DFT results

When Cs2(O2)F6 [P1, no. 1] is calculated with r²SCAN, the conduction-band effective mass is 6.30 mₑ.